DFT results

crystal  symmetry  case  functional  remark  result
Ca₂Pb  Pnma, No. 62  -  DFT (LDA)  -  calculated E_LUMO − E_HOMO 0.000 eV
CdHgSe₂  P3m1, No. 156  -  MS1  -  calculated E_LUMO − E_HOMO 0.000 eV
Mg₆NiO₈  Fm3̄m, No. 225  neutral magnesium self-interstitial (Mgᵢ), supercell size: 30 atoms  DFT-HSE06  -  calculated E_LUMO − E_HOMO 2.041 eV; net spin magnetization integrated over the cell 2 Bohr magnetons; maximum site-projected spin moment 0.936 Bohr magnetons
Sn₃Ge₇Si₆  R3m, No. 160  neutral antisite silicon on the germanium sublattice (SiGe) (site 4 of 7), supercell size: 48 atoms  DFT-HSE06  -  calculated E_LUMO − E_HOMO 0.100 eV
Nb₂AsP  C2, No. 5  tungsten atom occupying a niobium lattice site (WNb) (site 3 of 5), substitution level 1/16  DFT-HSE06  doubtful  calculated E_LUMO − E_HOMO 0.000 eV
Cd2GeAs4  Pnma  Bi substituting for Cd, 1 in 8  DFT (LDA)  -  calculated E_LUMO − E_HOMO 0.000 eV
In2NAs  P1  -  vdW-DF2  -  calculated E_LUMO − E_HOMO 0.000 eV
PdSnSe₄  C2/m, No. 12  -  rVV10  -  calculated E_LUMO − E_HOMO 0.000 eV
InGa₂AsSb₂  Imm2, No. 44  -  rMS-RPBEl  -  calculated E_LUMO − E_HOMO 0.000 eV
CeRu₄P₁₂  Im3̄, No. 204  -  optB88-vdW+SOC  -  calculated E_LUMO − E_HOMO 0.139 eV
W₂O₃I₄  P1̄, No. 2  tellurium atom occupying an iodine lattice site (TeI) (site 3 of 3), substitution level 1/16  DFT-HSE06  doubtful: the moment doesn't fit the electron count, so bands are partly filled on this k-mesh  calculated E_LUMO − E_HOMO 0.000 eV; net spin magnetization integrated over the cell 2 Bohr magnetons; maximum site-projected spin moment 0.276 Bohr magnetons
Na₂TlAs  P2₁/m, No. 11  lithium atom occupying a sodium lattice site (LiNa) (next to 4 As, 5 Na and 3 Tl), substitution level 1/24  DFT-PBEsol  -  calculated E_LUMO − E_HOMO 0.043 eV
GeBiTe3  P-1  Al substituting for Ge, 1 in 6  DFT-r2SCAN  -  calculated E_LUMO − E_HOMO 0.000 eV
MgMoF₆  C2/m, No. 12  sulfur atom occupying a fluorine lattice site (SF) (site 1 of 2), substitution level 1/24  PBE0  -  calculated E_LUMO − E_HOMO 3.113 eV; net spin magnetization integrated over the cell 7 Bohr magnetons; maximum site-projected spin moment 1.296 Bohr magnetons
Al₆C₃N₂  R3̄m, No. 166  -  B3LYP  -  calculated E_LUMO − E_HOMO 1.042 eV
KTl  P63/mmc  -  DFT-HSE06  -  calculated E_LUMO − E_HOMO 0.000 eV